With HSE06-D3(BJ)//r²SCAN+rVV10, we obtain for the reaction O-[C6H12BO2]* + MoCl5 → O-MoCl4* + [C6H12BO2]Cl at a full inhibitor layer of pinacolborane (bound by HBpin + H* → BC6H12O2* + H2; 2.8 per nm²) on amorphous SiO2 with 4.1 OH per nm² (1.45 nm² cell) (remark: not checked against measurements; one patch of a glass that a learned potential made; the reference layer relaxed to a lower form; the slab has a lower form) a TS energy relative to separated reactants of 1.49 eV, an activation barrier relative to the adsorbed state of 2.24 eV, a ΔE_rxn (separated reactants → adsorbed products) of 0.68 eV and a ΔE_rxn (separated reactants → separated products) of 0.37 eV.